First-principles data

## ordered Mg0.5Zn0.5S (space group Pna2_1)
HSEsol results
net moment: 0.00 μB/atom

## NiSb2O6 (nickel(II) antimonate) (space group P4_2/mnm)
DFT (r2SCAN) results
net moment: 0.00 μB/atom

## Ca2ScRuO6 (space group P2_1/c)
DFT (r2SCAN) results
net moment: 0.00 μB/atom

## Lu2CdO4 (space group Pnma)
DFT (r2SCAN) results
net moment: 0.00 μB/atom

## CaCd(CO3)2 (space group R-3)
DFT (r2SCAN) results
net moment: 0.00 μB/atom

## Nd2NiAl4Ge2 (space group I4/mmm)
DFT (r2SCAN) results
remark: 4f moments left out
net moment: 0.00 μB/atom

## Bi4MgO9 (space group P2/c)
hybrid DFT (HSE06) results
net moment: 0.00 μB/atom

## Cu2MoSe4 (space group I-42m)
rev-vdW-DF2 results
net moment: 0.00 μB/atom